Compound, Case, Functional, Remark, "Gibbs energy of the first intermediate relative to the separated reactants (adduct, 25 °C) [kJ/mol]"
H3PO4-mediated Si–O bond scission in the SiO2 model cluster SiF3-OSi(OSiH3)3 in water, "explicit solvation by 3 further H2O, 1 mol dm⁻³ etchant, by an associative mechanism", LC-ωPBE-D3(BJ)/SMD//B3LYP-D4, this method missed its lab check, 1.5
H3PO4-assisted hydrolysis of the B-O bond in BF2-OSi(OH)3 (a borosilicate glass cluster model) in aqueous solution, "explicit solvation by 3 further H2O, 1 mol dm⁻³ etchant, by an associative mechanism", r2SCAN-D4/SMD//B3LYP-D4, this method missed its lab check, -38.3